Computed values

DFT-PBEsol run on cubic Mg2VO4 in Fd-3m, zirconium-for-magnesium substitution (Zr(Mg)), 1 in 8 finished: DOS near EF (about ±0.4 eV) = 0.358 states/eV per atom, degree of spin polarisation around EF = 99.74 %, net spin magnetic moment per cell = 6 Bohr magnetons, largest on-site spin moment = 1.251 Bohr magnetons
DFT-HSE06 run on orthorhombic NiCu5Al6 in Cmmm, neutral missing aluminum atom (v(Al)) (next to 6 Al, 6 Cu and 2 Ni), 36-atom cell finished: DOS near EF (about ±0.4 eV) = 0.171 states/eV per atom
DFT-HSE06 run on tetragonal Sc2Ge(001) in P4/nmm, 14.8 Å film finished: DOS near EF (about ±0.2 eV) = 0.268 states/eV per atom
r2SCAN+D3(BJ)-ATM run on tetragonal HfTi4C2N3 in I4mm finished: volume per atom = 10.2 A^3/atom